MoNbN₂ (P4/mmm); GGA-PBE; volume per atom 10.6 Å³/atom
CoCd5O6 (P3m1); GGA-PBEsol (remark: doubtful); N(E) within ~0.4 eV of E_F 0.221 states/eV per atom
VTaNb₂N₄ (P3m1), P3m1 ordering, 14% unlike pairs; r²SCAN; E_form -1.33 eV/atom
InAlPSb (Pmm2); SevenNet-l3i5 (machine-learned potential); lowest zone-center optical phonon frequency (negative if imaginary) 77.40 cm⁻¹